Simulation summary

Crystal	Space group	Case	Method	Remark	Result
rutile-type RuO2	-	+1.5% uniaxial deformation along [100]	HSE06	-	DOS within ~0.2 eV of EF 0.184 states/eV per atom; ΔE vs. the undeformed cell 1.023 meV per atom; uniaxial normal stress (compression negative) 2.155 GPa
V5MoSi2	#115	-	HSE12s+SOC	doubtful: the average over energy may be far from the value at the Fermi level itself, and can even change the other way	DOS within ~0.2 eV of EF 0.959 states/eV per atom
CaAuSi3	I4mm	-	LDA	-	DOS within ~0.2 eV of EF 0.268 states/eV per atom
HfIn2Ga	#119	-	r2SCAN	-	DOS within ~0.2 eV of EF 0.303 states/eV per atom; mean Fermi speed 7.483 10⁵ m/s
In3NAs2	#156	(10-10)-plane biaxial strain: +1%	PBEsol	-	DOS within ~0.2 eV of EF 0.138 states/eV per atom; ΔE vs. the undeformed cell 1.522 meV per atom; direction-averaged in-plane stress σip (positive for tension) 1.074 GPa
MnRuBi4	#10	-	r2SCAN	not the ground state	DOS within ~0.2 eV of EF 0.455 states/eV per atom; near-EF spin polarization 12.90 %; maximum site-projected spin moment 4.092 μ_B
TiAuZn	P4mm	-	r2SCAN+rVV10	-	DOS within ~0.2 eV of EF 0.528 states/eV per atom; near-EF spin polarization 17.97 %; maximum site-projected spin moment 0.807 μ_B
NiIr2	#164	lattice fixed to that of RuIr2	PBEsol	-	DOS within ~0.2 eV of EF 1.397 states/eV per atom; mean Fermi speed 3.655 10⁵ m/s; near-EF spin polarization -20.27 %; maximum site-projected spin moment 0.372 μ_B
CdCo3Ge2	#191	-	r2SCAN	-	DOS within ~0.2 eV of EF 0.548 states/eV per atom; maximum site-projected spin moment 1.187 μ_B
TiNbMoCu	#216	(001)-plane biaxial strain: -1%	PBEsol	-	DOS within ~0.2 eV of EF 0.988 states/eV per atom; mean Fermi speed 3.376 10⁵ m/s; ΔE vs. the undeformed cell 1.308 meV per atom; direction-averaged in-plane stress σip (positive for tension) -1.383 GPa
Sr2AgAu4Sb3	#115	-	PBEsol	-	DOS within ~0.2 eV of EF 0.321 states/eV per atom
delta-Sb2Te	-	(10-10)-plane biaxial strain: +0.75%	LDA+SOC	-	DOS within ~0.2 eV of EF 0.077 states/eV per atom
Hf2ZrVN2	#6	-	HSE06	-	DOS within ~0.2 eV of EF 0.322 states/eV per atom
MgLaZn	#189	-	vdW-DF-cx	-	DOS within ~0.2 eV of EF 0.896 states/eV per atom
Hf2SnSe4Te2	P3m1	on the lattice of Hf2TiSe4Te2	rVV10	-	DOS within ~0.2 eV of EF 0.307 states/eV per atom
TiPt2S2Se4	P3m1	at 2 GPa	BEEF-vdW	-	DOS within ~0.2 eV of EF 0.230 states/eV per atom